DFT results

compound  system  method  remark  result
Ru(cymene)(chd)-dosed a-SiO<sub>2</sub>, 4.1 OH/nm², i.e. O-H* + Ru(cymene)(chd) → O-Ru(cymene)(chd·H)*  reaction Ru(cymene)(chd·H)* + H2 → RuH(cymene)(chd·H)* + H* (with that H on an atom that held the fragment), lateral cell area: 1.45 nm²  r2SCAN+rVV10  not checked against measurements; a lower path may exist; one patch of a glass that a learned potential made; the precursor's own reaction is doubtful; the slab has a lower form  activation barrier (from the adsorbed state) 1.11 eV; transition-state energy (relative to the separated reactants) 0.97 eV
a-HfO<sub>2</sub> with an OH site density of 6.7 sites/nm²  tetrakis(dimethylamido)hafnium adsorbed on a full inhibitor layer of p-toluidine (bound by toluidine + OH* → C7H8N* + H2O; 4.2 per nm²), less one molecule per cell,, lateral cell area: 1.19 nm²  transition-state theory on r2SCAN+rVV10  not checked against measurements; one patch of a glass that a learned potential made; with estimated vibrations  Arrhenius activation energy of molecular desorption (250 °C) 0.83 eV; log10 of the prefactor of molecular desorption in s⁻¹ (250 °C) 19.1; log10 of the rate constant of molecular desorption in s⁻¹ (150 °C) 9.1; log10 of the rate constant of molecular desorption in s⁻¹ (250 °C) 11.1; log10 of the rate constant of molecular desorption in s⁻¹ (350 °C) 12.3